Computed values

Crystal, Method, Remark, Result
amorphous Zr50Hf30La20 oxynitride with 15% N, r2SCAN, a learned potential made the glass, static dielectric constant 22.2
melt-quenched amorphous La2O3-ZrO2-Nb2O5 (molar ratio 39.7:52.9:7.4), r²SCAN with HSE06's shift, a learned potential made the glass, theoretical Tauc gap 4.79 eV; refractive index at 633 nm 2.118
a-Co75B20Ti5, r2SCAN, a learned potential made the glass, density 8.116 g/cm³; mean coordination 12.2; mean bond length 2.417 Å; formation energy -0.0111 eV/atom
melt-quenched amorphous Hf0.71Lu0.29O0.74N0.74, r2SCAN, a learned potential made the glass, static dielectric constant 22.2